Task: estimate the DFT (r2SCAN) result for SrAl2TeO6 (C2/c) (at 600 K).
Answer: frequency at which the normalised accumulated lattice thermal conductivity reaches 50% 59 cm^-1 and frequency at which the normalised accumulated lattice thermal conductivity reaches 90% 269 cm^-1

Q: What does DFT (r2SCAN) give for GeSi7 (P-43m, #215) (calculated at 300 K)?
A: The frequency at which the normalised accumulated lattice thermal conductivity reaches 50% is 80 cm^-1 and the frequency at which the normalised accumulated lattice thermal conductivity reaches 90% is 201 cm^-1.

Q: What does DFT (r2SCAN) give for Ni3Cu (Pm-3m) (at 600 K)?
A: The frequency at which the normalised accumulated lattice thermal conductivity reaches 50% is 159 cm^-1 and the frequency at which the normalised accumulated lattice thermal conductivity reaches 90% is 221 cm^-1.

Task: estimate the r²SCAN+rVV10 result for Bi2OS2 (P4/nmm, #129) (calculated at 300 K).
Answer: frequency at which the normalised accumulated lattice thermal conductivity reaches 50% 51 cm^-1 and frequency at which the normalised accumulated lattice thermal conductivity reaches 90% 215 cm^-1

Task: estimate the DFT (r2SCAN) result for BaAs2O6 (P-31m, #162) (calculated at 300 K).
Answer: frequency at which the normalised accumulated lattice thermal conductivity reaches 50% 95 cm^-1 and frequency at which the normalised accumulated lattice thermal conductivity reaches 90% 337 cm^-1

Task: estimate the DFT (r2SCAN) result for lanthanum oxide (La2O3) (R-3c, #167) (calculated at 300 K).
Answer: frequency at which the normalised accumulated lattice thermal conductivity reaches 50% 49 cm^-1 and frequency at which the normalised accumulated lattice thermal conductivity reaches 90% 138 cm^-1

Q: What does DFT (r2SCAN) give for LSO (Lu2SiO5) (P2_1/c, #14) (calculated at 600 K)?
A: The frequency at which the normalised accumulated lattice thermal conductivity reaches 50% is 51 cm^-1 and the frequency at which the normalised accumulated lattice thermal conductivity reaches 90% is 249 cm^-1.

Q: What does r²SCAN+rVV10 give for the barium scandium gallium selenide Ba2ScGaSe5 (Cmc2_1, #36) (calculated at 600 K)?
A: The frequency at which the normalised accumulated lattice thermal conductivity reaches 50% is 37 cm^-1 and the frequency at which the normalised accumulated lattice thermal conductivity reaches 90% is 106 cm^-1.